Crystal; Space group; Case; Method; Remark; Activation energy for net-transport (non-tracer) diffusion of Ta in the basal plane at 300 °C [eV]; log10 of the mass-transport (not tracer) diffusion coefficient of Ta in cm²/s at 100 °C in the basal plane; log10 of the mass-transport (not tracer) diffusion coefficient of Ta in cm²/s at 300 °C in the basal plane; log10 of the mass-transport (not tracer) diffusion coefficient of Ta in cm²/s at 400 °C in the basal plane
ditantalum silicide (Ta2Si); I4/mcm, no. 140; at stoichiometry; PBEsol + transition-state theory with r²SCAN vibrations; "the same calculation in r2SCAN missed its lab check on diffusion in compounds; a lower path may exist"; 5.79; -79.3; -52.0; -44.5